{"compound": "aminated m-HfO₂(001) (3.8 μ-NH₂ nm⁻², 3.8 μ-OH nm⁻²)", "system": "surface Hf atom (bonded to 5 O and N, and to S of the adsorbate; 1.3 Å below the adsorbate-free surface's top heavy atom) beside intact adsorbed H2S, coverage 0.95 per nm²", "method": "PBEsol ΔSCF on r²SCAN+rVV10 geometries", "remark": "its lab check passed, but had no case like this; the surface is metastable, as it has a lower form; less sure for a transition metal in a compound", "Hf 4f7/2 binding energy shift relative to the substrate peak [eV]": -0.18}